We ran LAK ΔSCF on r2SCAN geometries on an O atom (of a hydroxyl; neighbours Zn at 2.05 Å (which has 4 O), Ga at 2.06 Å (5 O), In at 2.59 Å (6 O); H at 0.976 Å; 0.98 Å from the defect) at interstitial H (charge +1; as a hydroxyl; nearest metals Ga at 2.4 Å, Zn at 2.5 Å, Zn at 2.6 Å, In at 2.9 Å and Zn at 2.9 Å) in amorphous InGaZnO4 (cooled at 270 K/ps) (remark: a learned potential made the glass; includes a lasting rearrangement of the glass; without the cell's charged background, about 0.2 eV higher per unit of positive charge) and found that its core-electron binding energy shift ΔCEBE of O 1s from the O mean in the defect-free film is 1.91 eV.
When an O atom (bonded to 2 Zr at 2.02 to 2.23 Å and 1 Hf at 2.11 Å; 3.0 Å from the defect's centre; 1.8 Å into the orthorhombic Hf0.5Zr0.5O2 from the interface) at an O vacancy (charge 0; 0.3 Å into the orthorhombic Hf0.5Zr0.5O2 from the interface) in a stack of orthorhombic Hf0.5Zr0.5O2(100) on amorphous SiO2 is calculated with PBEsol ΔSCF on HSE06 geometries (remark: atoms' shifts narrowly missed their lab check; one small model of the interface; the alloy is an ordered stand-in), the core-level O 1s binding-energy shift (relative to the mean line inside the orthorhombic Hf0.5Zr0.5O2 without the defect) is -0.08 eV, the initial-state part of the O 1s shift (relative to the mean line inside the orthorhombic Hf0.5Zr0.5O2 without the defect) is -0.07 eV and the core-hole screening contribution to the O 1s BE shift, referenced to the average over interior sites of defect-free o-Hf0.5Zr0.5O2 is -0.01 eV.